First-principles data

1. NdMn2Si2 (I4/mmm), (101) surface, ending in Nd over Mn: r²SCAN E$_{vac}$ − E$_F$ 2.72 eV
2. ordered BeSn$_{0.5}$Si$_{0.5}$As$_2$ (I$\bar{4}$, No. 82), (101)-oriented surface, Be-terminated, with As and Sn beneath: r²SCAN E$_{vac}$ − E$_F$ 5.11 eV
3. CuYSi (P6$_3$/mmc, No. 194), (10$\bar{1}$2)-oriented surface, CuSi-terminated, with 2 Y beneath: r²SCAN E$_{vac}$ − E$_F$ 3.23 eV
4. Sc8C3N (R-3m), (01-12) surface, ending in Sc4C2 over Sc4CN: r²SCAN E$_{vac}$ − E$_F$ 2.99 eV
5. Mo9Se11 (Cmcm), (110) surface, ending in Se (out of MoSe3) over Se, 2 Mo, MoSe2 (out of MoSe3) and Mo: r²SCAN E$_{vac}$ − E$_F$ 5.51 eV
6. Rh$_2$YSi$_2$ (I4/mmm, No. 139), (001)-oriented surface, terminated by half a plane of Y, with Si beneath: r²SCAN E$_{vac}$ − E$_F$ 2.80 eV
7. Sn$_2$ZnPtBa (P4/nmm, No. 129), (001)-oriented surface, terminated by half a plane of Ba, with Pt beneath: r²SCAN E$_{vac}$ − E$_F$ 1.93 eV
8. ordered Sn$_{0.25}$Ge$_{0.75}$ (P$\bar{4}$m2, No. 115), (100)-oriented surface, SnGe-terminated, with 2 Ge beneath: r²SCAN E$_{vac}$ − E$_F$ 4.46 eV
9. Ni$_5$Ge$_3$ (C2/c, No. 15), (101)-oriented surface, NiGe-terminated, with Ni$_3$Ge beneath: r²SCAN E$_{vac}$ − E$_F$ 4.91 eV
10. Cr3Co (Pm-3n), (100) surface, ending in Cr over Cr2Co: r²SCAN E$_{vac}$ − E$_F$ 3.80 eV
11. Co$_2$Sc$_3$Si$_3$ (Cmcm, No. 63), (001)-oriented surface, Sc-terminated, with Co beneath: r²SCAN E$_{vac}$ − E$_F$ 3.24 eV
12. Pt$_5$Ni (P4/mmm, No. 123), (001)-oriented surface, Pt-terminated, with Pt, Pt, Pt and Ni beneath: r²SCAN E$_{vac}$ − E$_F$ 5.75 eV
13. WHfSi (Pnma, No. 62), (100)-oriented surface, Si-terminated, with W beneath: r²SCAN E$_{vac}$ − E$_F$ 4.72 eV
14. Sn$_3$Pd$_2$RuMg$_3$ (P$\bar{6}$2m, No. 189), (11$\bar{2}$0)-oriented surface, Sn-terminated, with 2 Mg beneath: r²SCAN E$_{vac}$ − E$_F$ 4.02 eV
15. AlZrPt$_2$ (P6$_3$/mmc, No. 194), (10$\bar{1}$0)-oriented surface, terminated by 2 Al, with Pt$_2$Zr beneath: r²SCAN E$_{vac}$ − E$_F$ 4.15 eV
16. CoPdSb2 (P-3m1), (10-11) surface, ending in half a plane of Co over Sb: r²SCAN E$_{vac}$ − E$_F$ 4.27 eV
17. Sr6Mg23 (Fm-3m), (110) surface, ending in half a plane of Mg over Sr2Mg11: r²SCAN E$_{vac}$ − E$_F$ 3.42 eV
18. Cu$_2$Pt$_3$Pd (P$\bar{3}$m1, No. 164), (10$\bar{1}$1)-oriented surface, PdCu$_2$-terminated, with 3 Pt beneath: r²SCAN E$_{vac}$ − E$_F$ 4.93 eV
19. Fe6Ge2B (P-62m), (11-20) surface, ending in 2 Fe over Ge2B: r²SCAN E$_{vac}$ − E$_F$ 4.13 eV
20. SmCuSn (P63mc), (0001) surface, ending in Cu over Sn: r²SCAN E$_{vac}$ − E$_F$ 4.92 eV
21. ZnZr$_5$Sb$_3$ (P6$_3$/mcm, No. 193), (0001)-oriented surface, Zr$_2$Zn-terminated, with Zr$_3$Sb$_3$ beneath: r²SCAN E$_{vac}$ − E$_F$ 3.23 eV
22. Pt2Mo-type Ni$_2$Mo (Immm, No. 71), (001)-oriented surface, Ni-terminated, with Mo beneath: r²SCAN E$_{vac}$ − E$_F$ 5.16 eV
23. LaBa$_5$S$_6$ (C2/m, No. 12), (010)-oriented surface, terminated by 2 Ba, with 2 S beneath: r2SCAN+rVV10 E$_{vac}$ − E$_F$ 1.51 eV
24. Mn3RhSe6 (R3), (0001) surface, ending in Mn over 3 Se and Mn: r²SCAN E$_{vac}$ − E$_F$ 5.71 eV